First-principles data

OFR2 predicts that Sn4CSi3 (#38) ((001) biaxial strain, ε = -0.5%) has a density of states N(E) averaged over approximately E_F ± 0.2 eV of 0.093 states/eV per atom.

v2-sregTM predicts that Ga2NiCoCa (#131) (at the lattice parameters of CaCoNiSi2) has a density of states N(E) averaged over approximately E_F ± 0.2 eV of 0.504 states/eV per atom.

r2SCAN meta-GGA gives Co6FeV (#187) (remark: doubtful) a density of states N(E) averaged over approximately E_F ± 0.2 eV of 0.951 states/eV per atom, a near-E_F spin polarization of -65.69 % and a max. atomic spin moment m_s of 2.911 μ_B.

AM05 predicts that TiAu2 (I4/mmm) (+0.75% biaxial strain in the (110) plane) (remark: doubtful: the smearing may have much effect on the result) has a density of states N(E) averaged over approximately E_F ± 0.2 eV of 0.712 states/eV per atom, a near-E_F spin polarization of 19.09 % and a max. atomic spin moment m_s of 0.190 μ_B.

sX-LDA gives LaLi3Al2 (P6/mmm) (remark: doubtful: the cells may differ in a second way, such as a distortion that only some of them made, so their differences needn't come from the stated change) a density of states N(E) averaged over approximately E_F ± 0.2 eV of 0.647 states/eV per atom.

WC gives In2Se (indium(I) selenide) (#42) a density of states N(E) averaged over approximately E_F ± 0.2 eV of 0.335 states/eV per atom and an average Fermi velocity of 6.922 10⁵ m/s.

WC gives GaNiHf (#189) (ε_[0001] = +3%, uniaxial) a density of states N(E) averaged over approximately E_F ± 0.2 eV of 0.425 states/eV per atom.

revTPSS gives NbTi3N (#221) (at the lattice parameters of Hf3NbN) a density of states N(E) averaged over approximately E_F ± 0.2 eV of 0.710 states/eV per atom.

r2SCAN+D3(BJ) predicts that 2H-vanadium ditelluride (#194) has a density of states N(E) averaged over approximately E_F ± 0.2 eV of 0.155 states/eV per atom, a near-E_F spin polarization of 63.94 % and a max. atomic spin moment m_s of 1.263 μ_B.

r2SCAN meta-GGA predicts that MgIrLi2 (I4/mmm) (remark: doubtful: the k-mesh, or the interpolation on it, may be too coarse) has a density of states N(E) averaged over approximately E_F ± 0.2 eV of 0.467 states/eV per atom and an average Fermi velocity of 4.593 10⁵ m/s.

optPBE-vdW gives Al2Mn (#123) a density of states N(E) averaged over approximately E_F ± 0.2 eV of 0.526 states/eV per atom, an average Fermi velocity of 3.978 10⁵ m/s, a near-E_F spin polarization of -12.21 %, an isotropic shear modulus μ (Hill approximation) of 70.97 GPa, a VRH-averaged elastic modulus E of 171.6 GPa and a c11 of 222.0 GPa.

DFT (PBEsol) gives IrRu2O6 (#164) ((0001)-plane biaxial strain: +1.6%, cell clamped out of plane) a density of states N(E) averaged over approximately E_F ± 0.2 eV of 0.356 states/eV per atom, an E(ε) − E(0) of 9.896 meV per atom and a ⟨σ_∥⟩ (tension positive) of 10.35 GPa.